Formula & Symmetry & Theory & Theoretical band gap E$_{g}$ [eV] \\
\hline
orthorhombic NbTa$_{5}$W$_{3}$ & Imm2 & r2SCAN meta-GGA & 0.00 \\